HfZrTi$_{2}$Si$_{8}$ [Amm2], neutral vacancy on the Si sublattice (site 6 of 6), supercell of 36 atoms by PBE → density of states within about 0.4 eV of the Fermi level 0.288 states/eV per atom
TaWMoP$_{3}$ [P3m1], C substitutional on P (next to 3 Ta and 3 W), 1/12 substitution by r2SCAN → density of states within about 0.4 eV of the Fermi level 0.373 states/eV per atom
Li2PdIn [F-43m], Pb substituting for In, 1 in 8 by vdW-DF-C09 (remark: doubtful) → density of states within about 0.4 eV of the Fermi level 0.358 states/eV per atom
Pt$_{4}$S$_{2}$SbSe$_{5}$ [P3m1], well-separated dopants by PBE+D3(BJ) → density of states within about 0.4 eV of the Fermi level 0.264 states/eV per atom, interaction energy of the pair (negative for attraction) -0.149 eV
In$_{2}$AlP$_{2}$Sb [P$\bar{3}$m1], neutral vacancy on the Al sublattice, supercell of 24 atoms by PBEsol → density of states within about 0.4 eV of the Fermi level 0.406 states/eV per atom
rock-salt AlAs [Fm-3m], Hg substituting for Al, 1 in 16 by r2SCAN → density of states within about 0.4 eV of the Fermi level 0.355 states/eV per atom
Ag$_{5}$InSn$_{2}$ [Pmm2] by PBE → density of states within about 0.4 eV of the Fermi level 0.303 states/eV per atom
C15 NbCr$_{2}$ [Fd$\bar{3}$m] by LDA (remark: doubtful) → density of states within about 0.4 eV of the Fermi level 1.042 states/eV per atom
RuCo3Si4 [R3], Bi substituting for Si (next to 5 Co, 2 Ru and 6 Si), 6.25% Bi by PBE → density of states within about 0.4 eV of the Fermi level 0.509 states/eV per atom, spin polarisation near the Fermi level -21.11 %, net spin moment of the cell 2.83 μB, largest spin moment on one atom 0.346 μB
NbV$_{3}$O$_{8}$ [C2/m], W substitutional on Nb, 1/4 substitution by WC → density of states within about 0.4 eV of the Fermi level 0.494 states/eV per atom, spin polarisation near the Fermi level 83.89 %, net spin moment of the cell 16.91 μB, largest spin moment on one atom 1.347 μB
Li$_{2}$Sr [Fd$\bar{3}$m] by LDA → density of states within about 0.4 eV of the Fermi level 0.802 states/eV per atom
Ge$_{3}$Si$_{3}$C$_{2}$ [P3m1] by r2SCAN → density of states within about 0.4 eV of the Fermi level 0.111 states/eV per atom
RhIrO$_{4}$ [Cmmm], neutral vacancy on the Ir sublattice, supercell of 24 atoms by PBEsol → density of states within about 0.4 eV of the Fermi level 0.624 states/eV per atom
Si$_{2}$CGe [R3m] by TPSS → density of states within about 0.4 eV of the Fermi level 0.229 states/eV per atom
Al$_{13}$Os$_{4}$ [C2/m], Cd substitutional on Al (site 1 of 7), doped with 3.85% cadmium by PBE → density of states within about 0.4 eV of the Fermi level 0.262 states/eV per atom
Hf$_{2}$CoNi$_{3}$Si$_{4}$ [Cm] by r2SCAN → density of states within about 0.4 eV of the Fermi level 0.588 states/eV per atom